Pt5Au3 in I4/mmm
functional: PET-OMAD-S (machine-learned potential)
mean atomic volume: 15.7 Å3/atom

La3Pb7 in Cmmm, (100) surface, 9.5 Å film
functional: PBE+D3(BJ)
remark: doubtful
density of electronic states g(E) within roughly 0.2 eV on either side of the Fermi level: 0.613 states/eV per atom

HfZrSnSe6 in P312, sheet, 1 layer
functional: r2SCAN+rVV10+SOC
remark: doubtful: it includes the strain energy of another functional's geometry
formation energy from the elements: -1.05 eV per atom

ordered MgI₁.₂₅Br₀.₇₅ in Cm
functional: r2SCAN+rVV10
remark: doubtful: it includes the strain energy of another functional's geometry
ΔE_mix vs. P3̄m1 MgBr₂ and P3̄m1 MgI₂: 14.95 meV per atom

ordered GaTe₀.₅Se₀.₅ in P3m1, neutral Se vacancy defect (VSe) (site 3 of 4), 48-atom cell, from the pure elements
functional: PET-MAD-S 1.6+D3(BJ) (machine-learned potential)
E_f: 3.61 eV

ruthenium vanadium tungsten oxide (RuV₂WO₁₀) in Pmn2₁
functional: r2SCAN+rVV10
formation energy from the elements: -1.95 eV per atom

Mo(111), 6.3 Å film
functional: PET-MAD-S 1.6 (machine-learned potential)
surface energy per unit area: 3.26 J/m^2
measured: Mo (Im-3m): mean surface energy 1.96 J/m² (solid at melting point)

WSSe in P3̄m1, 2D slab, 4 layers
functional: PET-OMat-S+D3(BJ) (machine-learned potential)
cleavage energy Ecl: 0.60 J/m^2

barium strontium bismuth chloride (BaSrBiCl) in P4/mmm, (110) slab, 13.2 Å film
functional: GGA-PBEsol
calculated bandgap: 0.29 eV

Zr₄CN₃ in R3̄m, substitutional Nb impurity at the Zr site (NbZr) (next to 3 C and 3 N), 1 in 16
functional: GGA-PBE
density of electronic states g(E) within roughly 0.4 eV on either side of the Fermi level: 0.292 states/eV per atom

MoTaSSe₃ in P3m1, neutral Se vacancy defect (VSe) (site 2 of 3), 24-atom cell, from the pure elements
functional: PBE+D3(BJ)
E_f: 3.39 eV

La2Sb in I4/mmm, (100) surface, 6.9 Å film
functional: GGA-PBE
density of electronic states g(E) within roughly 0.2 eV on either side of the Fermi level: 1.455 states/eV per atom